{"formula": "Rh", "sg": "Fm-3m", "case": "randomly placed Ge atoms on Rh sites, 2.9 per 100 lattice sites", "xc": "PBEsol", "typical distance from Ge to the nearest Ge [Å]": 4.17, "typical distance from Ge to the nearest Rh [Å]": 2.64, "typical distance from Rh to the nearest Rh [Å]": 2.66}